Simulation summary

WCoPt2 (space group I4/mmm, #139), spins ferromagnetic by PBEsol -> volume 13.8 Å³ per atom